First-principles data

| Formula | Symmetry | Case | Theory | Result |
|---|---|---|---|---|
| Ti35Re | P-6m2 | - | r2SCAN | density 5.00 g/cm³; energy above competing phases 60 meV/atom; cohesive energy 4.74 eV/atom; states at Fermi level 1.04 per eV per atom |
| HgAs2 | P-3m1 | - | r2SCAN+rVV10 | net magnetic moment 0.0 μB/atom |
| In4Sb3Se (101) | I-42m | - | r2SCAN+rVV10 | work function 4.3 eV |
| FeRh4Si2 | Pnma | (001) surface | r2SCAN | surface energy 2.1 J/m2 |
| CuGeSiP3 | Cm | - | r2SCAN | volume 18 Å³/atom |
| ZnSb4(NH3)6S7 | P-1 | - | DD-RSH-CAM with spin-orbit coupling | computed excess of the least direct gap over the band gap by DD-RSH-CAM 0.11 eV |
| RhPdB | Pmmn | - | r2SCAN+rVV10 | formation energy -0.3 eV/atom |
| Zr2Ge (20-21) | P-62m | - | r2SCAN | surface energy 1.9 J/m2 |
| PbSnS2 | Pmc21 | - | optB86b-vdW | net magnetic moment 0.0 μB/atom |
| La2Sc3Ga4 | P21/c | (110) surface | r2SCAN+rVV10 | surface energy 1.4 J/m2 |
| Zn3Mn2Ta4O16 | P1 | (110) surface | r2SCAN | surface energy 1.0 J/m2 |
| ScInTe3 | Cmc21 | Zr on Sc's site | the study of a defect in HSE06 (with r2SCAN+rVV10's lattice and size correction) | defect's deepest level by HSE06, from the nearer band edge 0.39 eV; Zr's donor level below the conduction-band bottom, by HSE06 0.39 eV |
| AgGeSiP3 | Cm | - | r2SCAN | density 4.15 g/cm³; energy above competing phases 23 meV/atom; cohesive energy 3.68 eV/atom |
| CoIn16Si15O48 (001) | P312 | - | r2SCAN | surface energy 1.0 J/m2 |
| D03 Ta3W | - | Mg_i | r2SCAN | binding energy of one added Mg atom -7.47 eV; voltage for one added Mg atom -3.73 V; volume that one added Mg atom takes up 25.4 Å³; change of the cell's net moment with one Mg atom added 0.00 μB |
| La2SnSe5 | Pbam | - | r2SCAN+rVV10 | net magnetic moment 0.0 μB/atom |
| CaB12 (210) | Fm-3m | - | r2SCAN+rVV10 | surface energy 2.9 J/m2 |
| La2NbO5 | C2/m | - | an optimally tuned hybrid with spin-orbit coupling | computed band gap 2.0 eV |
| Cu2GeTeS2 | Imm2 | Fe_Cu | r2SCAN, against HSE06's band edges | defect's donor level, below the conduction-band bottom 0.53 eV; defect's deepest level, from the nearer band edge 0.48 eV; peak of the defect's emission 0.40 eV; defect's classical barrier to capture 0.33 eV |
| In7GeIrO8 | F-43m | - | HSE06 | computed band gap 1.4 eV |
| Ti2ReRu | P4/mmm | - | r2SCAN | bulk modulus 235 GPa |
| Ga3AsTe3 (010) | Cm | - | r2SCAN+rVV10 | ionization energy 5.1 eV |
| V5Se8 | C2/m | - | r2SCAN | shear modulus 43 GPa; Young's modulus 105 GPa |
| 9R-BaMnO3 | R-3m | - | r2SCAN+U | formation energy -2.5 eV/atom |